Within PBEsol, chromium on the silver site (site 1 of 2) in silver tetrathiophosphate in Pmn2$_{1}$, #31 (substituted fraction x = 1/12) is found to have a net spin moment of the cell of 5 μB and a largest spin moment on one atom of 3.581 μB. Ru substituting for Fe in FeIr7 in I4/mmm (1 in 4) was studied in PBEsol, where its density of states within about 0.4 eV of the Fermi level equals 0.939 states/eV per atom, its spin polarisation near the Fermi level equals 1.12 % and its largest spin moment on one atom equals 2.725 μB.